DFT results

cotunnite-type SnCl2
functional: r2SCAN+rVV10
second-order elastic constant C44: 10.3 GPa
second-order elastic constant C55: 4.4 GPa
second-order elastic constant C66: 23.4 GPa

intermetallic KHg2 (Imma)
functional: DFT-r2SCAN
computed bandgap: 0.00 eV
experiment: band gap 0 eV (a metal, no gap)

Hf3Ni3As4 (I-43d)
functional: DFT-r2SCAN
formation enthalpy: -0.85 eV atom⁻¹

Hf2ZrRu3 (P4/mmm)
functional: DFT-r2SCAN
real dielectric function ε_1(633 nm): 6.7
imaginary part of the relative permittivity at 633 nm: 24